compound; space group; case; theory; remark; result
baddeleyite-type hafnium oxide; -; pair made of substitutional Mg on the Hf site and substitutional Sc on the Hf site; HSE06 hybrid DFT; -; "total spin moment for q = 0 1 μB; total spin moment for q = -1 0 μB; total spin moment for q = -3 0 μB"
zinc blende indium phosphide; -; pair made of substitutional S on the P site and a P vacancy; HSE06 hybrid DFT; -; total spin moment for q = +2 0 μB
sinoite (disilicon dinitride oxide); -; pair made of substitutional F on the O site and a Si vacancy; HSE06 hybrid DFT; the host may rearrange around F_O–v_Si(0); total spin moment for q = 0 1 μB
α-quartz silica; P3_221; H in an interstitial position; HSE06 hybrid DFT; -; "total spin moment for q = +1 0 μB; total spin moment for q = -1 0 μB"
wurtzite gallium nitride; -; pair made of substitutional B on the Ga site and substitutional Li on the Ga site; HSE06 hybrid DFT; the host may rearrange around B_Ga–Li_Ga(+2); total spin moment for q = +2 2 μB
diamond cubic Si; Fd-3m; In on Si's site next to interstitial Cu; HSE06 hybrid DFT; -; total spin moment for q = 0 0 μB
4H-SiC; P63mc; interstitial O next to interstitial O; HSE06 hybrid DFT; -; "total spin moment for q = 0 0 μB; total spin moment for q = -2 0 μB"
monoclinic zirconia; P2_1/c; pair made of substitutional Nb on the Zr site and a Zr vacancy; HSE06 hybrid DFT; the host may rearrange around Nb_Zr–v_Zr(0); total spin moment for q = 0 1 μB
monoclinic ordered Hf0.5Zr0.5O2; Pc; pair made of substitutional Al on the Hf site and substitutional Y on the Hf site, alloy in an ordered configuration; HSE06 hybrid DFT; -; total spin moment for q = -2 0 μB
hexagonal lanthanum oxide; P-3m1; pair made of an O vacancy and an O vacancy; HSE06 hybrid DFT; v_O–v_O(+4) may not be converged; total spin moment for q = +4 0 μB
bixbyite In2O3; Ia-3; Hf on In's site next to Mg on In's site; HSE06 hybrid DFT; -; "total spin moment for q = +1 1 μB; total spin moment for q = 0 0 μB"
wurtzite AlN; P63mc; B on Al's site next to C on N's site; HSE06 hybrid DFT; B_Al–C_N(+3) has rearranged away from the named sites; total spin moment for q = +3 0 μB